| formula | space group | theory | result |
|---|---|---|---|
| PbCd2Se3 | P3m1, trigonal | PET-OMAD-S (machine-learned potential) | formation energy -0.5 eV per atom |
| TaRuCoCu | Pmmm, orthorhombic | DFT (PBEsol) | ν (Hill average) 0.308; longitudinal wave velocity of the polycrystalline aggregate 5.543 km/s; transverse sound velocity vt of the polycrystalline aggregate 2.921 km/s; elastic Debye temperature θD 414.4 K |